{"compound": "ScCuSe₂", "space_group": "P2₁/c", "method": "r2SCAN shifted to the HSE06 gap", "zero-frequency electronic refractive index": 3.05, "ε∞": 9.29, "589 nm refractive index": 3.91, "long-wavelength Δn": 0.038, "optical anisotropy Δn (589 nm)": 0.179, "photon energy at which the direct absorption coefficient reaches 1 μm⁻¹ [eV]": 2.14}
{"compound": "LaPSe", "space_group": "Pnma", "method": "r2SCAN+rVV10", "effective mass of electrons along the crystallographic a axis [mₑ]": 0.34, "b-axis electron effective mass [mₑ]": 0.38, "electron effective mass along c [mₑ]": 0.65}
{"compound": "AlZrSc", "space_group": "P4/nmm", "method": "r²SCAN", "Sc 3d PDOS per atom integrated over occupied states": 1.9, "EF-referenced center of mass of the occupied Sc 3d partial DOS [eV]": -1.21, "Zr 4d PDOS per atom integrated over occupied states": 3.1, "EF-referenced center of mass of the occupied Zr 4d partial DOS [eV]": -1.52, "Al 3p PDOS per atom integrated over occupied states": 2.4, "EF-referenced center of mass of the occupied Al 3p partial DOS [eV]": -2.51}
{"compound": "Sn₆Nb₆La", "space_group": "P6/mmm", "method": "r²SCAN", "electric field gradient Vzz at La [×10²¹ V/m²]": -3.59, "lanthanum electric field gradient (EFG) asymmetry parameter": 0.00, "absolute value of the nuclear quadrupole coupling constant of lanthanum [MHz]": 17.9, "highest ν_NQR(La) [MHz]": 3.83, "electric field gradient Vzz at Nb [×10²¹ V/m²]": -10.2, "niobium electric field gradient (EFG) asymmetry parameter": 0.96}
{"compound": "As₂Se₂S", "space_group": "P1̄", "method": "HSE", "calculated VBM–CBM gap [eV]": 1.14, "experimental value": "As2Se2S (amorphous): optical gap 1.62 eV (298 K, glass; edge at 15% transmission, 0.178 cm thick (absorption about 8 cm-1), optical transmission)"}
{"compound": "Ga₆YLa", "space_group": "P6̄m2", "method": "r²SCAN", "La 5d partial density of states at the Fermi level per eV per La atom": 0.40, "La 4f partial density of states at the Fermi level per eV per La atom": 0.082, "Y 4d partial density of states at the Fermi level per eV per Y atom": 0.42, "Ga 4s partial density of states at the Fermi level per eV per Ga atom": 0.032, "Ga 4p partial density of states at the Fermi level per eV per Ga atom": 0.19}
{"compound": "MoTi₄Se₄", "space_group": "I4/m", "method": "r²SCAN", "imaginary part of the dielectric constant due to interband transitions at 3 eV": 11, "imaginary part of the dielectric constant due to interband transitions at 5 eV": 6.9}
{"compound": "GaSr₂Ba", "space_group": "P4/mmm", "method": "r²SCAN", "nearest-neighbour bond length d(Sr–Ga) [Å]": 3.37, "shortest Ba–Ba distance [Å]": 3.99}
{"compound": "Ta₂TiC₂", "space_group": "C2/c", "method": "r²SCAN", "mean interband ε″ (800–2500 nm)": 26}
{"compound": "MgTb₂Ge₂", "space_group": "P4/mbm", "method": "r²SCAN", "mean Tb Bader volume [Å³]": 19.4, "mean Mg Bader volume [Å³]": 12.5, "mean Ge Bader volume [Å³]": 30.5}
{"compound": "FeNi3", "space_group": "Imm2", "method": "r²SCAN", "Fe 3d partial density of states at the Fermi level per eV per Fe atom": 0.79, "Ni 3d partial density of states at the Fermi level per eV per Ni atom": 0.98}
{"compound": "LiAlS3O6Cl4", "space_group": "Pnma", "method": "r2SCAN+rVV10", "energy separation ΔE to the next valence band [eV]": 0.00}